Calculated properties

Interstitial H (charge +1; 0.4 Å into the amorphous SiO2 from the interface; nearest its centre are H at 0.0 Å, Si at 1.5 Å and O at 2.4 Å) in a stack of SiO2 on Si(001) under 1.5% biaxial tension was studied in PBEsol on HSE06 geometries (remark: atoms' shifts narrowly missed their lab check; one small model of the interface; includes a wider rearrangement of the stack), where its initial-state Si 2p binding-energy shift caused by the defect (one atom 3.0 Å from the defect's centre) equals 1.43 eV, its initial-state Si 2p binding-energy shift caused by the defect (one atom 3.1 Å from the defect's centre) equals 0.89 eV, its initial-state O 1s binding-energy shift caused by the defect (one atom 3.1 Å from the defect's centre) equals 0.31 eV, its initial-state Si 2p binding-energy shift caused by the defect (mean over 2 atoms 3.2 Å from the defect's centre) equals 0.36 eV, its initial-state Si 2p binding-energy shift caused by the defect (one atom 3.3 Å from the defect's centre) equals 0.37 eV and its initial-state O 1s binding-energy shift caused by the defect (one atom 3.5 Å from the defect's centre) equals 0.28 eV.
A Si dangling bond (backed by three Si) (charge -1; 0.5 Å into the Si from the Si/SiO2 interface at the channel's upper face; nearest its centre are Si at 0.0 Å, Si at 2.3 Å and Si at 2.3 Å) in a stack of HfO2 on (001) Si with a nitrided SiO2 IL was studied in PBEsol on HSE06 geometries (remark: atoms' shifts narrowly missed their lab check; one small model of the interface), where its initial-state Si 2p binding-energy shift caused by the defect (one atom 0.0 Å from the defect's centre) equals -0.34 eV, its initial-state Si 2p binding-energy shift caused by the defect (one atom 2.3 Å from the defect's centre, the 3rd highest in value of 3 sorts there) equals -0.84 eV, its initial-state Si 2p binding-energy shift caused by the defect (one atom 2.3 Å from the defect's centre, the 2nd highest in value of 3 sorts there) equals -0.29 eV, its initial-state Si 2p binding-energy shift caused by the defect (one atom 2.3 Å from the defect's centre, the highest in value of 3 sorts there) equals 0.09 eV, its initial-state Si 2p binding-energy shift caused by the defect (one atom 2.5 Å from the defect's centre) equals -0.77 eV and its initial-state O 1s binding-energy shift caused by the defect (one atom 2.8 Å from the defect's centre) equals -1.23 eV.